Computed values

According to harmonic transition-state theory on optB88-vdW//rev-vdW-DF2, CH₂CCHC(a) → CH₂CCC(a) + H(a) on CoSi₂(110)-Co/Si (remark: the same calculation in rev-vdW-DF2 missed its lab check on barriers) has a log10(k1/s⁻¹), forward step, T = 200 °C of 3.4, a log10(k1/s⁻¹), forward step, T = 300 °C of 5.2, a log10(k1/s⁻¹), forward step, T = 400 °C of 6.4 and a log10 of the backward rate constant in site⁻¹ s⁻¹ at 300 °C and unit coverages of 8.7.
At the HSE06 level, Ba on Hf's site next to interstitial F in monoclinic HfO2 (P21/c) (charge 0, spin 1/2, about C1 symmetry, nucleus: O with 3 Hf at 2.06 to 2.18 Å and 1 Ba at 2.52 Å, 4.79 Å from the atom with the most spin) (remark: a lower, rearranged state exists) shows a p-projected spin magnetization within the atom's PAW sphere of 0.012 electrons.
According to harmonic transition-state theory on RPBE//rev-vdW-DF2, the reaction Ti(N(CH3)2)3(Cp)* → Ti(CH3NCH2)(N(CH3)2)2(Cp)* + H* on Si-terminated C54-TiSi2(111) precovered with 17.6 Ti per nm² (simulation cell of 1.82 nm² in the surface plane) (remark: the program warned about an electronic state; an adsorbed state may be short-lived; may be too fast, as any rise to the separated fragments isn't counted) has a log10(k1/s⁻¹), forward step, T = 200 °C of 7.4, a log10(k1/s⁻¹), forward step, T = 300 °C of 8.3 and a log10(k1/s⁻¹), forward step, T = 400 °C of 8.9.
At the r²SCAN+rVV10 level, a freestanding TiO₂ thin film with (100) surfaces and 6 cation layers derived from the orthorhombic α-PbO₂-type structure (Pbcn) (orientation given for a 4.5 × 5.5 × 4.9 Å bulk cell, each surface carrying 3 adsorbed H₂O per 27 Å²) (remark: not checked against measurements; these methods wrongly put other TiO2 phases below rutile) shows a total energy referenced to the bulk P42/mnm rutile phase and isolated H₂O molecules (T = 0 K) of -140.4 meV per cation and an energy of the parent bulk crystal relative to bulk rutile (P42/mnm) of -26.6 meV per cation.
According to HISS, a substitutional C impurity at the Si site adjacent to interstitial H (C_Si–Hᵢ) in α-quartz SiO₂ (spin-polarized, total moment 1 μB at charge state 0 and 0 μB at charge state -1, not the lowest-energy structure but a metastable one at charge state 0) (remark: one charge is never the lowest (negative U); such values missed their lab check) has a FWHM at 0 K of the luminescence from hole capture by a centre of charge -1 of 0.60 eV.
According to ωB97M-V//r²SCAN+rVV10, the reaction O-H* + ZrCl4 → O-ZrCl3* + HCl (first ligand exchange) on hydroxylated hexagonal La₂O₃(0001) surface with 10.0 OH/nm² (1.20 nm² slab cell) (remark: r2SCAN+rVV10 missed its lab check on barriers; a higher saddle may lie on the way) has an activation energy from an intermediate of 0.90 eV, a relative energy of the transition state (zero = separated reactants) of -3.25 eV, a reverse barrier height with respect to an intermediate of 0.90 eV and a max(Ej − Ei) over all states i and later states j of the reaction path, including the desorbed state of 1.40 eV.
At the r²SCAN+rVV10//rev-vdW-DF2 level, HCOOH* → HCOO* + H* on Ru(0001) already carrying 5.9 × 10¹⁴ Cl adatoms/cm² (simulation cell of 1.02 nm² in the surface plane) (remark: the same calculation in rev-vdW-DF2 missed its lab check on clean surfaces' barriers) shows an activation barrier relative to the adsorbed reactant of 0.44 eV, an activation energy of the reverse reaction from the separately adsorbed products of 1.22 eV and a transition-state destabilisation relative to the clean surface, both energies referenced to the gas (positive = less stable) of 0.11 eV.
According to r²SCAN + defect scattering theory, interstitial O adjacent to an Y-site vacancy (Oᵢ–V_Y) in YAl₃ (P6₃/mmc, no. 194) (remark: not checked against measurements) has an orientationally averaged specific residual resistivity (dilute limit) of 61.3 μΩ cm per at.%, a dρ_0,a/dc (c → 0) of 81.9 μΩ cm per at.% and a dilute-limit defect resistivity per at.% for current along c of 20.2 μΩ cm per at.%.
At the RPBE-D3//r²SCAN+rVV10 level, OH adsorbate on a substrate-free MoSe₂ monolayer (coverage 0.66 per nm², reacted: split into O (on Mo) and SeH (with Se from the surface, unbound), 1 O-H bond opened) (remark: not checked against measurements; other products may be lower) shows a reactive adsorption energy relative to the gas-phase molecule (negative = exothermic) of -0.80 eV.
According to HSE06 on r²SCAN geometries, an O atom (bonded to 2 In and 1 Ga; 3.14 Å from the defect) at an O vacancy (charge 0; the missing O was bonded to 1 In and 2 Ga; nearest metals In at 1.8 Å, Ga at 1.8 Å, Ga at 3.0 Å, Ga at 3.1 Å and Ga at 3.5 Å) in a-In-Ga-O (cation ratio In:Ga = 1:5) (remark: such values missed their lab check; a learned potential made the glass) has a nuclear quadrupole coupling constant C_Q of ¹⁷O of -3.91 MHz.
According to rev-vdW-DF2//r²SCAN+rVV10, the reaction SiH2CH3* + H* → SiH2* + CH4(g) (elimination from an adsorbed fragment; the group's CH3 leaves with the other site's H) at two bonded surface atoms (Ge-SiH2CH3 and Ge-H) on otherwise H-terminated Ge(110) (1.36 nm² slab cell) (remark: not checked against measurements; other bonds change too) has a net reaction energy to the desorbed, separated products of 0.95 eV, a ΔE_rxn (adsorbed products, before desorption) of 0.85 eV and a ΔE_des of the gaseous product of 0.10 eV.
According to ωB97X-D3(BJ), the gas-phase conversion of InCl₃ to In(CH₃S)Cl₂ via protonolysis by CH₃SH with release of HCl has an entropy of activation at 298 K and 1 bar (singlet pathway, from separated reactants) of -157.4 J/(mol K) and a zero-point energy correction to the activation enthalpy from separated reactants (singlet pathway) of -3.0 kJ mol⁻¹.
According to r²SCAN, Hf₀.₅Zr₀.₅O₂ (polar orthorhombic, Pca2_1) co-doped with La on 12.5% and Ti on 6.25% of cation sites, with charge-compensating vacancies on 3.12% of the O sublattice (stress-free, one Hf₁₃Zr₁₃La₄Ti₂O₆₂ SQS, monodomain, 1 = long axis, 3 = polarization direction with fluorite as the nonpolar reference) (remark: not checked against measurements; functionals disagree widely) has an e33 of -0.29 C m⁻².
At the TASK on r²SCAN geometries level, InSb (F-43m) with Zn on 6.25% of the In sites (9.0×10²⁰ cm⁻³) (periodic array of neutral dopants, at the undoped r2SCAN+rVV10 lattice, no spin-orbit coupling) (remark: not checked against measurements) shows a number of free holes contributed by each dopant atom of 1.
According to binary-encounter-Bethe (BEB) theory on G0W0 levels//ωB97X-D3(BJ), gaseous AlMe(OH)2 (name: dihydroxo(methyl)aluminium) (remark: this method missed its lab check) has a maximum of the total ionization cross section σ_ion(E) for electron collisions of 9.90 Å².
According to r²SCAN+rVV10, the etch step (*Si)GeH(OH)2 + H(g) → *Si• + GeH2(OH)2(g) (H• breaking the last Ge-Si back bond, from the Ge side) on hydrogen-terminated silicon (111) with one Si-H bond per top-layer atom (periodic slab with a lateral area of 1.15 nm²) (remark: this method missed its lab check on barriers; for an etchant aimed at that atom, though a free one may go elsewhere; no saddle was found; semilocal DFT tends to lower or remove radicals' barriers) has a ΔE‡ relative to the initial state of the path of 0.00 eV and a max(E_later − E_earlier) over all pairs of states on the reaction pathway, desorption included of 0.23 eV.
At the ωB97M-V/SMD//B3LYP-D4 with no outer waters level, [Sn(H₂O)₅]^2+ + NH₂OH <=> [Sn(NH₂OH)(H₂O)₄]^2+ + H₂O (aqueous) (ligand, in any protonation state: hydroxylamine) (remark: this method missed its lab check; the method's mean absolute error on like measurements is 9.3 log units) shows a binding constant expressed as log10 K at 25 °C of 4.4 and a standard Gibbs energy of reaction (ΔrG°) at 25 °C of -25.4 kJ mol⁻¹.
At the r²SCAN on r²SCAN+rVV10 geometries level, an N atom (bonded to 2 C, and to Zn of the surface) of intact adsorbed pyridine on hydroxylated wurtzite ZnO(0001), with 5.6 bridging OH per nm² (coverage 0.92 per nm²) (remark: the slab has an unscreened polarization field; a bond of the surface opens; less sure, as electrons probably drifted into a level that the hole pulls down) shows a net Bader charge of the core-ionized nitrogen atom, core-hole charge included of -1.23 e and a change in adsorbate Bader electron population from the ground state to the core-hole state (overestimates electron transfer) of 0.43.
At the DD-r²SCAN level, a substitutional C impurity at the O site adjacent to a substitutional Y impurity at the Al site (C_O–Y_Al) in alpha-Al₂O₃ (ground-state structure at each charge state q) (remark: not checked against measurements) shows an Ω_rel for q = -1 with EF at the valence-band maximum of 20.0 Å³ and a trace of the relaxation volume tensor for q = -1, EF at the CBM of 11.9 Å³.
At the r²SCAN level, an ordered substitutional alloy with Cd occupying 1/16 of the W sites in W (Im-3m, no. 229) (uncharged W₁₅Cd ordered cell, symmetry Pm-3m, pulled along [100] under uniaxial stress) shows a volumetric strain at a tensile strain of 15% of 4.0 %, a volumetric strain at a tensile strain of 17.5% of 4.3 %, a volumetric strain at a tensile strain of 18.8% of 4.3 % and a volumetric strain at a tensile strain of 20% of 3.9 %.
At the r²SCAN+rVV10 on rev-vdW-DF2 geometries level, an ordered monolayer of the sulfonic acid C6H6O3S (R-SO3H → RSO3* + H*, R = phenyl, H* on a surface anion) on bare tetragonal SrTiO3(001), SrO-ended (4.95 molecules/nm², 3 per cell) (remark: this kind of calculation missed its lab check; such changes were mostly too negative; includes a rearrangement of the surface) shows a work function shift ΔΦ on coating (vacuum-level step, excluding band bending) of 1.44 eV.
At the r²SCAN+rVV10 level, a free-standing rutile (P42/mnm) SnO₂(110) slab with 4 cation layers ((2×1) surface cell of 43 Å², 4 HF adsorbed per side) (remark: not checked against measurements; some molecules are loosely bound and turn easily; sensitive to the arrangement of H; the k-mesh can miss a band edge) shows an ionisation potential averaged over the two faces of 8.99 eV, an EA (average of both surfaces) of 6.72 eV and a calculated Eg (counting any surface states) of 2.3 eV.
According to r²SCAN+rVV10, an antiparallel bilayer of Sb2Te3 sliding from AbCaB CbAcB to AbCaB AcBaC stacking (atomic planes listed from the bottom, A/B/C for anions and a/b/c for cations) (remark: not checked against measurements) has a change in the electrostatic potential rise from the vacuum below to the vacuum above of -89.5 mV, a switchable vertical polarization in 2D (half the absolute difference in areal dipole density between the two states) of 0.396 pC/m, an interlayer adhesion energy of 19.98 meV Å⁻², an E_barrier for interlayer sliding of 28.29 meV per unit cell, an areal sliding energy barrier of 1.798 meV Å⁻² and a peak interlayer shear stress τ_max of 369 MPa.
At the PBEsol on r²SCAN geometries level, a substitutional W impurity at the Al site (W_Al) in AlRh (Pm-3m, no. 221) (element-rich limits at μi = μi(pure element) or where a vacancy formation energy reaches zero, other compounds neglected) (remark: not checked against measurements) shows a heat of solution of bulk tungsten at the Rh-rich limit of 1.59 eV and a heat of solution of bulk tungsten at the Al-rich limit of 3.52 eV.
According to harmonic transition-state theory on RPBE//rev-vdW-DF2, the reaction Mo(PhMe)2* → Mo(PhMe)* + PhMe* on Mo(110) precovered with 9.1 NH per nm² (1.75 nm² cell) (remark: the layer has a lower arrangement that the search missed; the path may rise further; any barrier to entering the layer is left out; only an estimate, as no saddle converged; may be too fast, as any rise to the separated fragments isn't counted) has a log10 of the reactive sticking coefficient at 300 °C, neglecting site blocking by the layer of -25.4.
According to r²SCAN, P on Ge's site next to a vacancy of Ge in α-quartz GeO2 (P3121) (charge -1, C1 symmetry, atom: the defect's O, with 1 O and 1 Ge as neighbours) (remark: further local modes may be missing) has a largest wavenumber from the one-atom partial Hessian (rest of the lattice frozen) of 685 cm⁻¹, an Einstein wavenumber along the intermediate principal axis (all other atoms fixed) of 547 cm⁻¹ and an Einstein wavenumber along the softest principal axis (all other atoms fixed) of 180 cm⁻¹.
According to optB86b-vdW on r²SCAN geometries, Re migration by the vacancy mechanism in Ru2Al3 (I4/mmm) (on Al's site, paired with a vacancy of Al) (remark: not checked against measurements; activation energies built on it missed their lab check) has an activation energy for migration within the (001) plane of 1.09 eV, an upper bound on the barrier to 3D long-range migration, Em of 3.79 eV and a highest saddle-point energy for solute jumps, relative to the most stable solute–vacancy pair of 1.09 eV.
At the r²SCAN on HSE06 geometries level, As on Si's site next to B on C's site in 4H-SiC (P63mc) (4H polytype, charge +1, spin 1/2, on the quasi-cubic site of C and the quasi-cubic site of Si, about C1 symmetry, nucleus: Si with 4 C at 1.88 to 1.90 Å, 4.75 Å from the atom with the most spin) (remark: probably depends on the cell's size) shows an atomic spin population (Voronoi partitioning) of 0.010 electrons.
According to r²SCAN on r²SCAN+rVV10 geometries, a surface In atom (bonded to 4 O, and to 2 F of the adsorbate; 1.1 Å below the adsorbate-free surface's top heavy atom; one of 2 alike) beside reacted MoF6 (split into F5MoO (with O from the slab, on In) and F (on In)) on fluorinated (111) surface of cubic bixbyite In₂O₃ with 3.4 bridging F atoms per nm² (surface coverage 0.56 nm⁻²) (remark: other products may be lower) has a Bader atomic charge q(In) in the electronic ground state of 1.99 e, a net Bader charge of the core-ionized indium atom, core-hole charge included of 2.44 e and a difference between the highest and lowest initial-state In 3d5/2 shifts of like atoms of 0.27 eV.
According to optB88-vdW on rev-vdW-DF2 geometries, an ordered monolayer of the amine C12H27N (R-NH2 → RNH2*, R = dodecyl) on clean iridium (111) surface (remark: this kind of calculation missed its lab check) has a packing density with the lowest energy per molecule among 3.93, 4.49 and 5.24 of 3.93 molecules/nm².
According to PW6B95-D3(BJ)//ωB97X-D3(BJ), the gas-phase reaction Hf(CH3O)(MeCp)2(CH3) + Si(NH2)4 → Hf(CH3O)(MeCp)(CH3)(NH2) + Si(NH2)3(cyclo[C(CH3)CHCHCHCH]) (second reactant: a molecular model of an amino group; surface modeled: silicon nitride) (remark: not checked against measurements) has an enthalpy change from reactants to products at 298 K of 149.4 kJ mol⁻¹.
According to RPBE//r²SCAN+rVV10, the reaction N-H* + Ti(C5Me5)(OMe)3 → N-Ti(C5Me5)(OMe)2* + MeOH (first ligand exchange) on β-Si₃N₄(0001) with respective NH₂ and NH surface densities of 6.0 and 6.0 nm⁻² (periodic cell with a 1.50 nm² cross section) (remark: r2SCAN+rVV10 missed its lab check on barriers) has an activation energy Ea measured from the adsorbed state of 2.45 eV, a transition state energy ETS referenced to the non-interacting reactants of 2.79 eV, a reverse activation energy relative to the adsorbed products of 1.11 eV and an overall barrier Eb (biggest climb from any state to a downstream state, up to and including desorption) of 2.79 eV.